Computed values

[rSCAN] L12 FePd3, ferromagnetically ordered: magnetization M = 1.10 μB/atom [expt.: FePd3 (Cu3Au type, Pm-3m): saturation moment per atom = 1.09 μB (0 K, ordered state)]